Simulation summary

## CsTlZrTe2Se (P2_1/c)
DFT (r2SCAN) results
K0: 15 GPa

## LiMg (Fd-3m), spin-orbit: if heavy
r2SCAN with the coupling to phonons results
Sommerfeld coefficient γ (r2SCAN, SOC-corrected where applicable): 2.51 mJ/(mol K²)

## HgTaHS2 (P-6m2)
hybrid DFT (HSE06) results
calculated minimum vertical gap between the valence and conduction bands: 0.73 eV

## SiB2S3 (Im-3)
a learned potential, at 300 K with vibrations, on a structure that the potential relaxed and DFT didn't results
vibrationally corrected equilibrium volume at room temperature (machine learning interatomic potential): 20.87 Å³/atom

## ScHfTi (Ama2)
DFT (r2SCAN) results
remark: the magnetic order is undecided
maximum on-site magnetic moment: 0.66 μ_B
magnetisation μ0M: 0.00 T
absolute spin polarisation at the Fermi level: 0.00 %
min(E_non-FM) − EFM: -3.1 meV per magnetic atom

## AgSn2Sb3 (Cc), (100) surface
r2SCAN+rVV10 results
E_surf: 0.57 J m-2

## Zn4Sn3O10 (Pmn21), temperature: 300
Boltzmann equation in r2SCAN results
mean ratio of phonon line width to phonon frequency at room temperature (DFT-BTE, r2SCAN): 0.89 %
coherence fraction κC/(κP + κC) at room temperature from r2SCAN BTE calculations: 3.45 %

## ordered Rb0.5K0.5Te (P-62m)
r2SCAN+rVV10 results
calculated Kane energy parameter of the lowest vertical band-to-band transition: 0.05 eV

## WBO4 (Amm2)
r2SCAN+U results
mass density: 7.39 g/cm3
formation energy with respect to competing phases: 131 meV atom⁻¹

## Lu2MoO6 (C2/c)
DFT (r2SCAN) results
K0: 138 GPa

## ThPtSb3 (Pbcm)
DFT (r2SCAN) results
V/N: 25.7 Å³/atom

## Li4MgZr15N20 (P4/m)
DFT (r2SCAN) results
magnetization M: 0.00 μB per atom

## theta-Al2O3 (C2/m)
hybrid DFT (HSE06) results
ΔHf: -3.13 eV atom⁻¹
experimental value: Al2O3 (hexagonal, R-3c): formation enthalpy -1675 kJ/mol (298.15 K)

## ε-Ti2N (P4_2/mnm)
DFT (r2SCAN) results
⟨ε2^inter⟩ (λ = 800–2500 nm): 24.9
mean absorption cross section per unit volume of a small sphere in water at wavelengths from 700 to 1350 nm: 6.4 μm² per μm³
mean absorption cross section per unit volume of a small sphere in water at wavelengths from 400 to 700 nm: 14.8 μm² per μm³

## Al4C2SeS (I-4), (110) surface
DFT (r2SCAN) results
E_surf: 1.53 J m-2

## cinnabar-type HgSe
r2SCAN+rVV10 results
K0: 25 GPa
experimental value: HgSe (zincblende, F-43m): bulk modulus 50 GPa